| crystal | space group | system | theory | remark | E_surf [J/m^2] |
|---|---|---|---|---|---|
| V7Tc7Ni3Al4B14 | Amm2 | (001) surface, no spin | r²SCAN | - | 2.37 |
| Cs2AgScF6 | Fm-3m | (111)-oriented surface | r²SCAN | - | 0.38 |
| FeRhAl2 | P4/mmm | (110)-oriented surface | r²SCAN | - | 1.88 |
| Co3NiAlSi3 | P21 | (10-2)-oriented surface, no spin | r²SCAN | - | 2.18 |
| Li2Zr2IrPtAlSn | R3m | (01-15)-oriented surface | r²SCAN | may be polar | 1.67 |
| Ta12W12Os5Au3 | Im-3 | (100)-oriented surface | r²SCAN | - | 2.95 |
| Ca3Hf2O7 | Cmc21 | (100)-oriented surface | r²SCAN | - | 0.99 |
| VPdAu | Imm2 | (110) surface | r²SCAN | - | 1.38 |
| CuFe2HfC2O4F12 | C2/c | (100)-oriented surface | r2SCAN+rVV10 | - | 0.41 |
| LaPtAl | P-6m2 | (11-22) surface | r²SCAN | - | 1.04 |
| Li2YbMgS3 | Pnma | (101)-oriented surface | r²SCAN | - | 0.89 |
| VCrCo2Si2 | P21/m | (20-1) surface | PBEsol | - | 2.94 |